Calculated properties

When the (100) surface of Ta5Ga3 (I4/mcm) (10.2 Å film) is calculated with DFT (PBEsol), the DOS near E_F (about ±0.2 eV) is 0.837 states/eV per atom.

We ran DFT (PBEsol) on Cs₂PbSbH (P2₁/m, no. 11) (remark: doubtful: the gap is so narrow that the bands may be inverted) and found that its average electron effective mass is 0.16 mₑ.

We ran DFT-LDA on Ag_{Si} (site 1 of 2) in 4H-SiC (1 in every 16 substituted) and found that its maximum site-projected spin moment is 0.158 μ_B.

When ordered Rb₀.₈K₀.₂H (R3̄m, no. 166) is calculated with DFT (PBEsol), the K_0 is 13 GPa.

We ran r2SCAN meta-GGA on neutral V_{Zn} in CoZnSnO₄ (Imma, no. 74) (simulation box of 28 atoms) and found that its mean outward relaxation of the nearest neighbours around the defect is 0.137 Å and its largest displacement of a host atom is 0.161 Å.

When Ga₂AlN₂P (C2, no. 5) is calculated with HSE06 hybrid DFT, the calculated bandgap energy is 0.74 eV.

When UNi₂As₂ (100) (P4/nmm, no. 129) (6.2-Å-thick slab) is calculated with DFT (PBEsol), the WF is 4.19 eV.

We ran r2SCAN meta-GGA on ordered Sn₀.₃₇₅Si₀.₆₂₅ (Pmm2, no. 25) and found that its a-axis lattice constant is 4.104 Å, its lattice parameter b is 4.142 Å and its length of lattice vector c is 11.82 Å.